First-principles data

Formula & Symmetry & Case & Functional & Remark & Result \\
\hline
Sr$_{2}$IrRhO$_{8}$ & C2, monoclinic & - & LDA & - & electronic DOS in a window of about ±0.4 eV centered on the Fermi energy 0.796 states/eV per atom \\
Nb$_{6}$Co$_{2}$BiSb & Pm, monoclinic & - & HSE06 & - & formation enthalpy 0.02 eV per atom \\
CdIn$_{2}$SiAs$_{4}$ & I-42m, tetragonal & neutral In-on-Si antisite defect (In$_{Si}$), 32 atoms per supercell & LDA & - & calculated energy separation between the highest filled and lowest empty states 0.000 eV \\
MgZn$_{7}$S$_{7}$Te & P1, triclinic & neutral Zn-site vacancy (V$_{Zn}$) (site 6 of 7), supercell size: 32 atoms, reference: pure elements & r2SCAN+D3(BJ) & doubtful: it includes the strain energy of another functional's geometry & formation energy E$_{f}$ 4.14 eV \\
Nb$_{4}$CuSi & P4/mcc, tetragonal & Pt dopant on a Cu site (Pt$_{Cu}$), 1 out of 4 & HSE06 & - & substitution energy E$_{sub}$ -1.83 eV \\
ZnIn6P5As2 & C2 & middle pair & r2SCAN+SOC & doubtful: it includes the strain energy of another functional's geometry & pair interaction energy (negative = attractive) 0.075 eV \\
CdZn$_{2}$O$_{3}$(100) slab & I-4m2, tetragonal & film 9.9 angstroms in thickness & vdW-DF3-opt1 & - & calculated electronic band gap 0.58 eV \\
Zr$_{2}$Pt$_{3}$Si$_{4}$ & Cmce, orthorhombic & - & mBEEF & - & electronic DOS in a window of about ±0.4 eV centered on the Fermi energy 0.328 states/eV per atom \\